- w-AlN, Au_Al defect, charge +1, spin 3/2, about C3v symmetry, nucleus: N with 4 Al at 1.87 to 1.90 Å, 4.8 Å from the atom with the most spin, mean of 6 alike: PBEsol on HSE06 geometries a_iso(¹⁴N) 0.62 MHz, ¹⁴N dipolar HFCC A_dip (A∥ = A_iso + 2A_dip) 0.64 MHz, ¹⁴N quadrupole coupling constant e²qQ/h -0.06 MHz, Voronoi spin population of the atom 0.034 electrons